Simulation summary

HSE06 on r2SCAN geometries predicts that a Zn atom (with a share of the trapped electrons; neighbours O at 1.93, 1.99 and 2.00 Å; nearest metal Zn at 2.43 Å; 2.31 Å from the defect) at interstitial H (charge -1; as a hydroxyl; nearest metals Zn at 2.0 Å, Zn at 2.3 Å, Zn at 2.5 Å, Zn at 2.5 Å and Zn at 2.8 Å) in amorphous indium-zinc oxide (1:5 In:Zn) (remark: such values missed their lab check; a learned potential made the glass; it may ionize in a larger cell; metals trap two of the electrons, and in HSE06 such forms are almost never as stable as charge +1) has a ⁶⁷Zn NMR quadrupolar coupling parameter C_Q of 9.8 MHz and an EFG tensor asymmetry of 0.39.
r2SCAN meta-GGA predicts that a Zn atom (bonded to 5 O at 1.99 to 2.13 Å) in amorphous gallium-zinc oxide (1:2 Ga:Zn) (undefected host, quenched structure no. 3) (remark: such values missed their lab check; a learned potential made the glass) has a ⁶⁷Zn NMR quadrupolar coupling parameter C_Q of -10.4 MHz and an EFG tensor asymmetry of 0.39.
HSE06 on r2SCAN geometries predicts that a Zn atom (bonded to 4 O; 2.64 Å from the defect) at interstitial H (charge +1; as a hydroxyl; nearest metals Zn at 2.5 Å, Zn at 2.6 Å, Zn at 2.6 Å, Zn at 2.7 Å and Zn at 2.7 Å) in amorphous gallium-zinc oxide (1:5 Ga:Zn) (remark: such values missed their lab check; a learned potential made the glass; includes a lasting rearrangement of the glass) has a ⁶⁷Zn NMR quadrupolar coupling parameter C_Q of 17.3 MHz.